- Li2CdSnBr6 in R3, -1.5% biaxial strain in the (10-10) plane: r²SCAN mean atomic volume 27.3 A^3/atom
- Si2CGe in No. 122: r²SCAN mean atomic volume 14.9 A^3/atom
- ordered Ga0.75Al0.25As0.25Sb0.75 in No. 25, (100) in-plane biaxial strain of -1.2%: GGA-PBEsol mean atomic volume 26.6 A^3/atom
- ZrInNaF6 in No. 149: HISS mean atomic volume 19.3 A^3/atom
- Ca2AuO2Br in R-3m: HSE mean atomic volume 20.0 A^3/atom
- InZnAsSe in No. 160, (0001) in-plane biaxial strain of -1%: r²SCAN mean atomic volume 25.5 A^3/atom
- KHg2BSe2S2 in Pmn21: GGA-PBEsol mean atomic volume 23.3 A^3/atom
- B2GaAl2N5 in No. 119: TM mean atomic volume 8.6 A^3/atom
- LiSrZnF6 in P312, -0.75% biaxial strain in the (0001) plane: WC mean atomic volume 13.4 A^3/atom
- HgPb3Te4 in No. 12: PET-OMAD-S (machine-learned potential) mean atomic volume 31.7 A^3/atom
- GaAu2AgBa in No. 119: GGA-PBEsol mean atomic volume 23.1 A^3/atom
- InSnBr3 in C2/m: BEEF-vdW mean atomic volume 39.1 A^3/atom
- Al4Pt2RhCu in No. 99: r²SCAN mean atomic volume 13.8 A^3/atom
- ordered In0.25Ga0.5Al0.25As in No. 25, (001) in-plane biaxial strain of +1.6%: HSE mean atomic volume 24.6 A^3/atom
- Al2BP3 in I-4m2: LDA mean atomic volume 17.1 A^3/atom
- RuNb5CN5 in No. 156: PET-OMat-S (machine-learned potential) mean atomic volume 11.2 A^3/atom
- Sn8AuAg in No. 21, (100) in-plane biaxial strain of -2%: HSE mean atomic volume 25.0 A^3/atom
- B4N2PAs in No. 156, at 12 gigapascals: rSCAN mean atomic volume 8.8 A^3/atom
- Ti3AlC in Pm-3m, -1.2% biaxial strain in the (001) plane: mBEEF mean atomic volume 14.0 A^3/atom
- ordered Mg0.2Cd0.8S in No. 119: LDA mean atomic volume 24.0 A^3/atom
- ordered Mg0.75Hg0.25Te in No. 215, at 6 gigapascals: r²SCAN mean atomic volume 30.3 A^3/atom
- CdZn3Pd3Ba3Si2 in No. 8: N12 mean atomic volume 23.8 A^3/atom
- BeRbAs in No. 187: r²SCAN mean atomic volume 24.4 A^3/atom
- Zn2Au3CdMg2 in No. 71: r²SCAN+rVV10 mean atomic volume 17.0 A^3/atom